Calculated properties

- aluminum silicon phosphorus oxide glass (Al0.51Si0.37P0.12O1.805): r²SCAN+rVV10 (remark: a learned potential made the glass) density 2.610 g/cm^3, Young's modulus E 91.1 GPa, avg. CN of cations 4.15, average bond length d_avg 1.695 Å, energy of formation ΔEf -2.98 eV/atom
- Zr-Sc-O glass (cation ratio Zr:Sc = 83:17): r²SCAN+rVV10 (remark: a learned potential made the glass) density 5.238 g/cm^3, Young's modulus E 141 GPa, avg. CN of cations 6.42, average bond length d_avg 2.127 Å, energy of formation ΔEf -3.68 eV/atom